Cd6Zn2Se5Te3 [P3m1, no. 156]
functional: MGGAC
direction-averaged hole mass m_h (harmonic mean): 0.438 m₀

NaAlSnO4 [I-4]
functional: r²SCAN
remark: doubtful
direction-averaged hole mass m_h (harmonic mean): 4.843 m₀

Mg2HgSeTe2 [Cm]
functional: HSE12s
remark: doubtful
direction-averaged hole mass m_h (harmonic mean): 0.589 m₀

K2CdGeSe4 [I-42m, no. 121]
functional: r²SCAN
direction-averaged hole mass m_h (harmonic mean): 0.946 m₀

Mg4S2SeTe [Amm2, no. 38]
functional: r2SCAN+SOC
direction-averaged hole mass m_h (harmonic mean): 0.532 m₀

Cs6Te2SeS [P3, no. 143]
functional: r²SCAN
direction-averaged hole mass m_h (harmonic mean): 1.408 m₀

Ca2Cd2ZnTe5 [R3m]
functional: GGA-PBEsol
direction-averaged hole mass m_h (harmonic mean): 0.368 m₀

Mg3GeSe4 [I-42m, no. 121]
functional: r2SCAN+D3(BJ)
direction-averaged hole mass m_h (harmonic mean): 0.759 m₀

Cd2MgZn3Te6 [P1, no. 1]
functional: r²SCAN
direction-averaged hole mass m_h (harmonic mean): 0.257 m₀
arithmetic mean of the Voigt and Reuss shear moduli: 18.41 GPa
isotropic Young's modulus in the Voigt–Reuss–Hill (VRH) scheme: 48.46 GPa
largest normal-mode wavenumber at the simulation cell's Brillouin-zone center: 255.4 cm⁻¹
enthalpy of mixing ΔH_mix from the Imm2 end members CdZn2Te3 and CdMg2Te3: 5.711 meV/atom
Poisson's ratio ν_H in the Hill approximation: 0.316

K2BeGeCl6 [R3]
functional: r²SCAN
direction-averaged hole mass m_h (harmonic mean): 5.717 m₀

Be3Hg2ZnTe6 [P3m1, no. 156]
functional: MS0
direction-averaged hole mass m_h (harmonic mean): 0.207 m₀

SrTiF6 [Fm-3m, no. 225]
functional: r²SCAN
remark: doubtful
direction-averaged hole mass m_h (harmonic mean): 6.456 m₀

Ba4Tl3InSb4 [Cm]
functional: GGA-PBEsol
direction-averaged hole mass m_h (harmonic mean): 0.397 m₀
arithmetic mean of the Voigt and Reuss shear moduli: 17.08 GPa
isotropic Young's modulus in the Voigt–Reuss–Hill (VRH) scheme: 43.37 GPa
largest normal-mode wavenumber at the simulation cell's Brillouin-zone center: 127.6 cm⁻¹
enthalpy of mixing ΔH_mix from the P63mc end members BaTlSb and BaInSb: 1.353 meV/atom
Poisson's ratio ν_H in the Hill approximation: 0.269

LiScIrSb [F-43m, no. 216]
functional: vdW-DF3-opt1
direction-averaged hole mass m_h (harmonic mean): 0.319 m₀

Zr2CN4 [P-3m1]
functional: HLE17
direction-averaged hole mass m_h (harmonic mean): 3.195 m₀

GaAlTe2 [Pnma, no. 62]
functional: TASK
direction-averaged hole mass m_h (harmonic mean): 0.808 m₀